When GaIr2Zn (Fm-3m) is calculated with r²SCAN, the density is 15.85 g/cm³, the mean distance to the nearest neighbour is 2.605 Å, the lattice constant a is 6.016 Å and the mean distance from the Ir site to its 8 nearest neighbours is 2.605 Å.
We ran r²SCAN on Nb2Ir3Pt3 (Fmmm) and found that its density is 18.38 g/cm³, its mean distance to the nearest neighbour is 2.765 Å, its lattice constant a is 7.763 Å, its lattice constant b is 7.879 Å, its lattice constant c is 7.961 Å and its mean distance from Ir to its 12 nearest neighbours is 2.782 Å.
We ran r²SCAN on TiFeMo (Imma) and found that its density is 7.694 g/cm³, its mean distance to the nearest neighbour is 2.563 Å, its lattice constant a is 5.040 Å, its lattice constant b is 5.112 Å, its lattice constant c is 6.690 Å and its mean distance from the Fe site to its 6 nearest neighbours is 2.487 Å.
When Au4ScZr3 (I4mm) is calculated with r²SCAN, the density is 11.55 g/cm³, the mean distance to the nearest neighbour is 2.857 Å, the lattice constant a is 5.017 Å, the lattice constant c is 12.64 Å, the mean distance from Zr to its 14 nearest neighbours is 3.186 Å and the mean distance from Sc to its 14 nearest neighbours is 3.183 Å.
As measured, BaPbO3 (perovskite type) has a density of 8.352 g/cm³ (X-ray cell volume). When barium lead oxide (R-3) is calculated with r²SCAN, the density is 7.455 g/cm³, the mean distance to the nearest neighbour is 2.262 Å, the lattice constant a is 5.929 Å, the lattice constant c is 17.23 Å and the mean distance from Pb to its 6 nearest neighbours is 2.208 Å.
We ran r²SCAN on FeMo5Ge2 (P-4m2) and found that its density is 9.616 g/cm³, its mean distance to the nearest neighbour is 2.505 Å, its lattice constant a is 4.896 Å, its lattice constant c is 4.905 Å, its mean distance from Fe to its 14 nearest neighbours is 2.844 Å and its mean distance from Mo to its 14 nearest neighbours is 2.847 Å.
When BeMg3O4 (I-42m) is calculated with r²SCAN, the density is 2.907 g/cm³, the mean distance to the nearest neighbour is 1.797 Å, the lattice constant a is 4.406 Å, the lattice constant c is 8.588 Å and the mean distance from the Mg site to its 4 nearest neighbours is 1.967 Å.
When AlLu (Pm-3m) (-1.6% uniaxial strain along [001]) is calculated with r²SCAN, the density is 7.896 g/cm³, the mean distance to the nearest neighbour is 3.022 Å, the shortest distance from Al to its first shell of neighbours is 3.022 Å and the longest distance from Al to its first shell of neighbours is 3.022 Å.
When CaF4Sr (P4/mmm) is calculated with r²SCAN, the density is 3.813 g/cm³, the mean distance to the nearest neighbour is 2.407 Å, the mean distance from Ca to its 8 nearest neighbours is 2.393 Å and the mean distance from Sr to its 8 nearest neighbours is 2.474 Å.
When AsLiSr (P-6m2) is calculated with r²SCAN, the density is 3.884 g/cm³, the mean distance to the nearest neighbour is 2.803 Å, the lattice constant a is 4.393 Å, the lattice constant c is 4.335 Å and the mean distance from the As site to its 3 nearest neighbours is 2.536 Å.
We ran r²SCAN on Zr4Ta4SiGe3 (I4mm) and found that its density is 9.965 g/cm³, its mean distance to the nearest neighbour is 2.760 Å, its lattice constant a is 5.441 Å, its lattice constant c is 15.02 Å, its mean distance from Ge to its 9 nearest neighbours is 2.795 Å and its mean distance from Si to its 9 nearest neighbours is 2.779 Å.
We ran GGA-PBEsol on CdHg2Mg3Se6 (C2/m) and found that its density is 5.260 g/cm³, its mean distance to the nearest neighbour is 2.506 Å, its lattice constant a is 7.219 Å, its lattice constant b is 12.44 Å, its lattice constant c is 7.801 Å and its β of the conventional cell is 107.1 °.
We ran HSE06 on CdHgS4Zn2 (I-4) and found that its density is 5.249 g/cm³, its mean distance to the nearest neighbour is 2.404 Å, its lattice constant a is 5.683 Å, its lattice constant c is 11.21 Å and its mean distance from the S site to its 4 nearest neighbours is 2.453 Å.
When Zr2TiGa (P4/mmm) is calculated with r²SCAN, the density is 6.531 g/cm³, the mean distance to the nearest neighbour is 2.985 Å, the lattice constant a is 4.284 Å, the lattice constant c is 4.157 Å and the mean distance from the Ga site to its 12 nearest neighbours is 2.999 Å.
When HgIn4SSb4 (R3m) is calculated with r²SCAN, the density is 5.829 g/cm³, the mean distance to the nearest neighbour is 2.738 Å, the lattice constant a is 4.589 Å, the lattice constant c is 55.26 Å and the mean distance from the Hg site to its 4 nearest neighbours is 2.771 Å.
When BaAlGaTe4 (P-42m) is calculated with HSE06, the density is 4.946 g/cm³, the mean distance to the nearest neighbour is 2.775 Å, the lattice constant a is 8.608 Å, the lattice constant c is 6.745 Å, the mean distance from Al to its 4 nearest neighbours is 2.632 Å and the mean distance from Ga to its 4 nearest neighbours is 2.640 Å.